Simulation summary

Au in Fm-3m, cleavage through a sheet of Sn on Au sites in the (111) plane, 3.39 Sn per nm² or 1 per 4 primitive cells of the plane, neutral cell, cut between atomic planes 2.38 Å apart, with Sn in the crystal before cleaving | r2SCAN (remark: estimated from the stress that remains) | sheet-normal dilatation: 0.12 angstrom